DFT results

- O vacancy near the interface of orthorhombic HfO₂(100) on amorphous SiO₂, 4.4 Å into the amorphous SiO2 from interface 1, at a site bonded to 2 Si: HISS (remark: one site in one model; not converged with the cell's size; the same calculation in HSE06 missed its lab check) transition level above valence band of orthorhombic HfO2 (+2/0) 4.96 eV